Computed values

r2SCAN-D4/SMD//B3LYP-D4 with no outer waters run on aqueous equilibrium [Ce(H2O)9]⁴⁺ + H2PO4⁻ ⇌ [Ce(H2PO4)(H2O)8]³⁺ + H2O, ligand, in any protonation state: phosphate (remark: the same calculation in ωB97M-V/SMD missed its lab check; the method's mean absolute error on like measurements is 8.8 log units) finished: log10 of the binding constant at 25 °C = 12.6
RPBE ΔSCF on r2SCAN+rVV10 geometries run on bare RuAl(110), surface Ru atom (bonded to 6 Al and 4 Ru, and to O of the adsorbate; 0.1 Å above the adsorbate-free surface's top heavy atom) beside reacted MoO2Cl2 (split into Cl2MoO (on Al and Ru) and O (on Al and Ru)), coverage 1.00 per nm² (remark: its lab check passed, but had no case like this; its calibration, in a metal, may not carry over; other products may be lower) finished: core-level Ru 3d5/2 binding energy (from the Fermi level, calibrated to one measured line) = 278.74 eV
r2SCAN run on amorphous In-Ga-Zn oxide (In:Ga:Zn = 10:1:1), In atom (with a share of the trapped electrons; neighbours O at 2.06, 2.14 and 2.19 Å; nearest metal In at 3.07 Å; 3.76 Å from the defect) at interstitial H (charge -1; as a hydroxyl; nearest metals In at 2.6 Å, In at 2.7 Å, In at 2.7 Å, In at 2.8 Å and In at 2.9 Å) (remark: a learned potential made the glass; it may ionize in a larger cell; metals trap two of the electrons, and in HSE06 such forms are almost never as stable as charge +1) finished: gain of s electrons in the atom's sphere (relative to the same atom without the defect) = 0.11
LAK on r2SCAN geometries run on a-In-Zn-O (cation ratio In:Zn = 1:1), In atom (bonded to 6 O; 3.64 Å from the defect) at interstitial H (charge -1; as a hydroxyl; nearest metals Zn at 2.0 Å, In at 2.4 Å, In at 2.7 Å, In at 2.7 Å and In at 3.0 Å) (remark: such values missed their lab check, which had only other elements; a learned potential made the glass; metals trap two of the electrons, and in HSE06 such forms are almost never as stable as charge +1) finished: quadrupole coupling C_Q of ¹¹⁵In = -122 MHz
LAK on r2SCAN geometries run on amorphous phase of In-Ga-Zn-O with 4:1:1 cation stoichiometry, In atom (neighbours O at 2.08, 2.19, 2.20, 2.21 and 2.25 Å; nearest metal Zn at 3.01 Å; 5.06 Å from the defect) at an O vacancy (charge +1; the missing O was bonded to 2 In and 1 Ga; nearest metals In at 1.9 Å, In at 2.0 Å, Ga at 2.8 Å, In at 3.2 Å and In at 4.0 Å) (remark: not checked against measurements; a learned potential made the glass; it may ionize in a larger cell; the isotropic part lacks core polarization; this form is never the stable one in HSE06) finished: isotropic ¹¹⁵In hyperfine coupling = 71.6 MHz, principal ¹¹⁵In hyperfine value (smallest in size) = 70.4 MHz, principal ¹¹⁵In hyperfine value (middle in size) = 70.6 MHz, principal ¹¹⁵In hyperfine value (largest in size) = 73.8 MHz
ωB97M-V/C-PCM//B3LYP-D4 run on aqueous reaction SiF3-NH2 + HF2⁻ (Si–N scission, SiN_x cluster model), 3 additional explicit water molecules, 1 M etchant, associative mechanism (remark: this method missed its lab check; another path, with a much lower barrier, may be taken instead; ωB97M-V's Si-N barriers are far below those from measured etch rates) finished: Gibbs energy barrier at 25 °C (largest rise from the reactants or any minimum reached first) = 36.2 kJ/mol, log10 of the Eyring rate per bond in s⁻¹ (25 °C, 1 mol/L of etchant) = 6.4
optB88-vdW//r2SCAN+rVV10 run on Cu2O(100) with bridging OH at an areal density of 5.6/nm², standing in for copper's native oxide, reaction O-H* + MoCl5 → O-MoCl4* + HCl at a full inhibitor layer of (dimethylamino)trimethylsilane (bound by SiMe3(NMe2) + H* → SiC3H9* + C2H7N; 2.8 per nm²), 1.43 nm² supercell (remark: not checked against measurements; an unconfirmed saddle; its electronic state is in doubt; the adsorbed precursor is ionized, so this holds only at about one per cell) finished: activation barrier (from the adsorbed state) = 2.41 eV
HSE06 run on silicon, C interstitial (C(i)), charge -1, spin 1/2, about Cs symmetry, nucleus: Si with 1 C at 1.81 Å and 3 Si at 2.32 to 2.44 Å, 2.71 Å from the atom with the most spin (remark: the isotropic part lacks core polarization) finished: isotropic ²⁹Si hyperfine coupling a = -45.2 MHz, axial ²⁹Si hyperfine coupling b (A∥ = a + 2b) = -0.83 MHz
ωB97M-V//r2SCAN+rVV10 run on amorphous SiO2 surface bearing 4.1 OH groups per nm², reaction O-[C5H13O2Si]* + HfCp(NMe2)3 → O-Hf(C5H5)(NMe2)2* + [C5H13O2Si]NMe2 (HfCp(NMe2)3 = (cyclopentadienyl)tris(dimethylamido)hafnium) at a full inhibitor layer of trimethoxy(propyl)silane (bound by Si(nPr)(OMe)3 + H* → SiC5H13O2* + CH4O; 2.8 per nm²), less one molecule per cell,, 1.45 nm² supercell (remark: not checked against measurements; an unconfirmed saddle; one patch of a glass that a learned potential made; the slab has a lower form) finished: transition-state energy (relative to the separated reactants) = 1.22 eV, activation barrier (from the adsorbed state) = 2.27 eV
rev-vdW-DF2 run on tetragonal MoSi2(112) slab with Si termination and a NH adsorbate layer, surface cell area 1.24 nm² finished: work function (0.8 per nm²) = 4.32 eV, mean Bader charge per adsorbate (0.8 per nm²) = -1.42 e, work function (2.4 per nm²) = 3.82 eV, mean Bader charge per adsorbate (2.4 per nm²) = -1.43 e, work function (4.8 per nm²) = 3.65 eV, mean Bader charge per adsorbate (4.8 per nm²) = -1.48 e
HSE06 run on amorphous HfO2 on amorphous InGa3Zn2O8, Ga atom (bonded to 5 O at 1.85 to 2.21 Å; 6.8 Å into the amorphous InGa3Zn2O8 from the interface) in a stack (remark: one small model of the interface) finished: intrinsic-atomic-orbital (IAO) charge of Ga (ground state) = 1.10 e
RPBE//r2SCAN+rVV10 run on bare W(110) surface, reaction benzotriazole → C6H5N3* (with its ring open), 1.13 nm² supercell (remark: not checked against measurements) finished: reaction energy (from the separated reactants to the adsorbed products) = -2.31 eV
transition-state theory on optB88-vdW//r2SCAN+rVV10 run on bare Cu(111), reaction C6H13S* + H2 → HexSH + H* at a full inhibitor layer of hexanethiol (bound by HexSH → C6H13S* + ½ H2; 6.1 per nm²), 1.48 nm² cell, gas at 10 Pa (remark: r2SCAN+rVV10 missed its lab check on layers' densities and losses) finished: Arrhenius activation energy of desorption of the gaseous product (250 °C) = 1.43 eV, log10 of the rate constant of desorption of the gaseous product in s⁻¹ (250 °C) = 5.7
LC-ωPBE-D3(BJ)/SMD//B3LYP-D4 run on H3PO4-mediated Zr–O bond scission in the ZrO2 model cluster Zr(OH)3-OZr(OH)3 in water, 1 M etchant, 3 more waters treated explicitly, bond from the metal to the incoming group forms first (remark: this method missed its lab check; includes the metal's uptake of water; the metal may hold too few waters; forms with a further bridge, which can be much lower, were left out) finished: Gibbs energy of the reactant complex relative to the separated reactants (25 °C) = -84.7 kJ/mol, Gibbs energy of the first transition state relative to the separated reactants (Zr-O forms, 25 °C) = -77.2 kJ/mol, Gibbs energy of the first intermediate relative to the separated reactants (with the bond whole and a new group other than water on the metal, 25 °C) = -121.7 kJ/mol, Gibbs energy of the second transition state relative to the separated reactants (Zr-O forms, 25 °C) = -79.1 kJ/mol, Gibbs energy of the second intermediate relative to the separated reactants (with the bond whole and a new group other than water on the metal, 25 °C) = -115.1 kJ/mol, Gibbs energy of the third transition state relative to the separated reactants (2 H transfers, 25 °C) = -74.0 kJ/mol
HSE06 run on α-aluminum oxide, vacant O site (VO), charge +1, spin 1/2, about C2 symmetry, nucleus: O with 4 Al at 1.83 to 2.02 Å, 3.48 Å from the atom with the most spin, mean of 2 alike finished: isotropic ¹⁷O hyperfine coupling a = -11.5 MHz, axial ¹⁷O hyperfine coupling b (A∥ = a + 2b) = -2.34 MHz, quadrupole coupling eQVzz/h of ¹⁷O = 2.27 MHz, field-gradient asymmetry η = 0.62, net spin on the atom (in its Voronoi cell) = 0.023 electrons, net s spin on the atom (in its PAW sphere) = 0.001 electrons
r2SCAN run on Zr3In (space group Pm-3m), r2SCAN structure finished: mean Fermi velocity = 4.26 ×10⁵ m/s
PBE0-D3(BJ)/SMD//B3LYP-D4 with 12 explicit outer waters run on reaction of [Pb(H2O)6]²⁺ with C5H7O2⁻ in water to give [Pb(C5H7O2)(H2O)3]⁺ and 3 H2O, ligand, in any protonation state: acetylacetonate (remark: the same calculation in ωB97M-V/SMD missed its lab check; the method's mean absolute error on like measurements is 2.2 log units) finished: log10 of the binding constant at 25 °C = 8.4
r2SCAN-D4/SMD//B3LYP-D4 run on breaking of the Si-O bond of SiF2-O by HF under aqueous conditions in strained SiO2 modeled as the cyclic cluster SiF2O(SiH2O), 3 additional explicit water molecules, 1 M etchant, associative mechanism, second alternative to the lowest pathway found (remark: this method missed its lab check; rough, as a constrained structure stands in for a saddle) finished: Gibbs energy barrier at 25 °C (largest rise from the reactants or any minimum reached first) = 39.3 kJ/mol
LAK on r2SCAN geometries run on amorphous phase of In-Ga-Zn-O with 1:3:2 cation stoichiometry, Ga atom (bonded to 4 O; 3.32 Å from the defect) at interstitial H (charge -1; as a hydroxyl; nearest metals Ga at 2.3 Å, Zn at 2.6 Å, Ga at 2.7 Å, Zn at 2.9 Å and Zn at 3.3 Å) (remark: such values missed their lab check; a learned potential made the glass; metals trap two of the electrons, and in HSE06 such forms are almost never as stable as charge +1) finished: quadrupole coupling C_Q of ⁷¹Ga = 11.9 MHz
rev-vdW-DF2 run on H adatom on free-standing monolayer MoSi2N4 (remark: such values missed their lab check) finished: transition level above valence band (+1/-1) = 0.92 eV, transition level below conduction band (+1/-1) = 0.85 eV, transition level relative to the vacuum level (+1/-1) = -4.66 eV
HSE06 run on H interstitial near the SiO2–Si(110) interface, 5.2 Å into the amorphous SiO2 from interface 2, bonded to 1 O at charge +1, bonded to 1 Si at charge -1, Fermi level at the VBM of Si, against H2 molecules (remark: one site in one model; its depth differs with its charge; not checked against measurements) finished: formation energy (charge +1) = 0.42 eV, formation energy (charge -1) = 3.02 eV
ωB97M-V//ωB97X-D3(BJ) run on the gas-phase dissociative electron attachment e⁻ + Zr(O)H2 → ZrH2 + O⁻ (remark: not checked against measurements) finished: thermochemical threshold energy at 0 K = 6.38 eV
RPBE run on a single Ir adatom on Ru(0001) under 3% of biaxial compression (remark: not checked against measurements) finished: hopping diffusion barrier in the easiest direction = 0.370 eV
RPBE//rev-vdW-DF2 run on CH3C(CH2)(CH3)N(a) → CH3C(CH2)CH3(a) + N(a) on the Mo(321) facet finished: activation barrier from the adsorbed reactant = 0.87 eV
r2SCAN run on amorphous InGaZnO4 of low density (4.75 g/cm³), O atom (bonded to 2 In and 1 Zn; to 3 In without the defect; 2.48 Å from the defect) at interstitial H (charge -1; as a hydroxyl; nearest metals Ga at 2.4 Å, In at 2.5 Å, Zn at 2.7 Å, In at 2.9 Å and In at 3.0 Å) (remark: such values missed their lab check; a learned potential made the glass; metals trap two of the electrons, and in HSE06 such forms are almost never as stable as charge +1) finished: quadrupole coupling C_Q of ¹⁷O = 4.89 MHz, field-gradient asymmetry η = 0.81
a collision-limit estimate on ωB97M-V//PBE0-D3(BJ) run on gas-phase reaction SeF → Se + F (remark: not checked against measurements) finished: log10 of an upper bound on the high-pressure rate constant in s⁻¹ (200 °C) = -21.5, log10 of an upper bound on the high-pressure rate constant in s⁻¹ (300 °C) = -15.1, log10 of an upper bound on the high-pressure rate constant in s⁻¹ (400 °C) = -10.6
PBE0-D3(BJ) run on gas-phase reaction SnMe3(dmae) → SnMe3 + dmae, dmae: 2-dimethylaminoethoxo (remark: not checked against measurements) finished: bond dissociation enthalpy at 298 K = 324.1 kJ/mol, reaction entropy at 298 K and 1 bar = 200 J/(mol K)
HSE06 run on free-standing 2H-WSe2 monolayer with F replacing one Se atom and a neighbouring Se atom missing from the same plane (remark: the same atoms are lower as another defect; such sites, shapes and spins missed their lab check) finished: net spin moment (charge +1) = 0.0 μB, distance from the F atom to its nearest neighbour, W (charge +1) = 2.17 Å, Bader charge of the F atom (charge +1) = -0.75 e, net spin moment (charge 0) = 1 μB, distance from the F atom to its nearest neighbour, W (charge 0) = 2.21 Å, Bader charge of the F atom (charge 0) = -0.76 e
r2SCAN-D4/SMD//B3LYP-D4 with no outer waters run on aqueous conversion of [GaF5]²⁻ (trigonal bipyramidal, singlet) to [GaF5(H2O)]²⁻ (octahedral, singlet), balancing H2O in the liquid state (remark: not checked against measurements) finished: standard Gibbs energy change at 25 °C = 7.8 kJ/mol
RPBE on rescaled rev-vdW-DF2 geometries run on O absorbed interstitially just under the (111) surface of Ir, least tightly bound of 6 adsorbed O per cell (10.3 per nm²), incorporated at its most favorable site 2.15 to 4.3 Å into the slab, with the others kept on the surface (remark: the same calculation in rev-vdW-DF2 missed its lab check on pure metals) finished: energy relative to O on the surface = 3.06 eV
r2SCAN + Boltzmann transport run on YNi2Ge2 (space group I4/mmm) (remark: this method missed its lab check) finished: phonon-limited resistivity at 673 K (along a) = 66.6 μΩ cm, phonon-limited resistivity at 673 K (along c) = 34.9 μΩ cm, phonon-limited resistivity at 673 K (averaged over directions) = 51.1 μΩ cm
r2SCAN run on SnO2 (P42/mnm) with Zr on 2.08% of the Sn sites (5.7×10²⁰ cm⁻³), periodic array of neutral dopants, at the undoped r2SCAN lattice, no spin-orbit coupling (remark: the same calculation in HSE06 missed its lab check) finished: calculated change in the band gap on doping (between the host-like band edges) = 0.093 eV